Compound & Space group & measured & Theory & Result \\
\hline
Cu11Zn4GeSe16 & R3m & - & DFT (r2SCAN) & modulus of elasticity in shear 19 GPa; E-modulus 52 GPa \\
Cl2 Cu1 & Pnnm, no. 58 & - & DFT (r2SCAN) & wavenumber of the most intense infrared absorption band 287 cm-1; integrated intensity of the strongest infrared band 184 km/mol per formula unit; volume-normalized sum of all IR mode intensities 4.00 km/mol per Å³; ratio of strongest-line to total infrared intensity (I$_{max}$/I$_{tot}$) 68 %; maximum phonon frequency ω$_{max}$ at the Gamma point (no NAC) 313 cm-1 \\
O5 V2 & Fdd2, no. 43 & O5 V2 (Pmmn): cohesive energy 5.56 eV per atom; O5 V2 (rhombic, Pmmn): density 3.357 g/cm³ (291 K) & DFT (r2SCAN) & ρ 2.37 g/cm^3; decomposition energy (negative if stable) 52 meV atom⁻¹; cohesive energy per atom 5.79 eV/atom \\
Rh2 Te1 & I4/mmm, no. 139 & - & DFT (r2SCAN) & density of states at the Fermi level 0.45 per eV per atom \\